First-principles data

Lu3TaO7 in C2221, #20, start: r²SCAN | GW (G₀W₀@r²SCAN) | theoretical bandgap: 5.7 eV
ZnHfN2 in P3m1, #156 | r²SCAN | ΔE for the lowest-energy site swap of two unlike atoms: 1.24 eV
HfTa2N(110) surface in P4/nmm, #129, slab: large | RPBE | DFT (RPBE) adsorption energy for N*: -3.02 eV
RbInBi in P4/nmm, #129 | r²SCAN+rVV10 | bulk modulus B: 20 GPa
ZrCu2Zn(210) surface in Fm-3m, #225 | r²SCAN | vacuum work function: 3.8 eV
PrAgAsP in P21/m, #11 | r²SCAN+rVV10 | volumetric mass density: 6.87 g/cm³ | energy relative to competing phases: 16 meV/atom | total density of states (TDOS) at EF: 0.09 per eV per atom
Zr3BeP2 in Pnma, #62 | r²SCAN | volumetric mass density: 5.92 g/cm³ | energy relative to competing phases: 22 meV/atom | atomization energy per atom: 5.80 eV atom⁻¹ | total density of states (TDOS) at EF: 0.30 per eV per atom
Cs3Bi2I6Br3(0001) surface in P-3m1, #164 | r²SCAN+rVV10 | surface energy σ: 0.1 J/m^2
hexavanadium tridecaoxide in Cm, #8 | r²SCAN+U | theoretical bandgap: 0.0 eV; vs measured: V6O13 (phase not stated): band gap 0.12 eV (100 K, insulating phase, approximate, angle-integrated photoemission gap, soft X-ray photoemission)
luzonite Cu3AsS4 | HSE06 | ΔHf: -0.3 eV atom⁻¹; vs measured: Cu3AsS4 (phase not stated): formation enthalpy -172.2 kJ/mol (298 K, EMF)
Ca2MnGe2O7 in P-421m, #113 | HSE06 | ΔHf: -2.3 eV atom⁻¹
Rh3Cu5 in R-3m, #166 | r²SCAN | spin polarization of the current (negative for minority spin): 2 % | lowest plasma frequency ωp along any direction: 4.82 eV | intraband plasma frequency maximised over crystal directions: 5.39 eV | resistivity–MFP product: 7.9 10⁻¹⁶ Ω m² | ρλ along the best axis: 7.7 10⁻¹⁶ Ω m² | highest ρλ among the transport axes: 8.2 10⁻¹⁶ Ω m²